Simulation summary

[DFT-r2SCAN] Cu3AlTe4 in P-43m: unscreened plasma energy of free electrons = 3.83 eV, lowest plasmon = 1.80 eV, width of clear window above plasmon = 0.63 eV, sunlight absorbed by an opaque piece = 54 %, daylight through a 10 nm film = 87 %, mean interband ε2 from 800 to 2500 nm = 11
[DFT-r2SCAN] tetragonal Pd₅InP in No. 123: unscreened plasma energy of free electrons = 3.42 eV, least unscreened plasma energy over polarisations = 3.18 eV, plasmonic quality −ε1/ε2 at 633 nm = 0.22, sunlight absorbed by an opaque piece = 38 %, daylight through a 10 nm film = 19 %, width of hyperbolic range = 0.00 eV
[DFT-r2SCAN] tetragonal LuPb₂ in No. 139: unscreened plasma energy of free electrons = 7.02 eV, least unscreened plasma energy over polarisations = 6.36 eV, lowest plasmon = 13.33 eV, plasmonic quality −ε1/ε2 at 633 nm = 0.79, sunlight absorbed by an opaque piece = 27 %, daylight through a 10 nm film = 21 %
[DFT-r2SCAN] Co2Si-type Ni₂Ge: unscreened plasma energy of free electrons = 4.19 eV, least unscreened plasma energy over polarisations = 4.01 eV, lowest plasmon = 20.31 eV, plasmonic quality −ε1/ε2 at 633 nm = 0.09, sunlight absorbed by an opaque piece = 43 %, daylight through a 10 nm film = 29 %